| Compound | System | Theory | Remark | Result |
|---|---|---|---|---|
| H interstitial close to the Si(111)/Si3N4 interface | 1.3 Å into the amorphous Si3N4 from interface 2, bonded to 1 N at charge +1, bonded to 1 N at charge -1, Fermi level at the VBM of Si, against H2 molecules | HSE06 hybrid DFT | one site in one model; its rebonding leaves an atom further out short of a bond; the H stays a proton, with its electrons on the stack's own atoms; not converged with the cell's size; not checked against measurements | formation energy (charge -1) 1.60 eV |
| interstitial O near the interface of amorphous Al2O3 on amorphous InGaZn4O7 | 4.4 Å into the amorphous Al2O3 from interface 1, bonded to 3 Al at charge +2, bonded to 4 Al at charge -2, Fermi level at the VBM of amorphous InGaZn4O7, against O2 molecules | HISS | one site in one model; the defect moves or rebonds away from this site; not checked against measurements | formation energy (charge 0) 0.82 eV |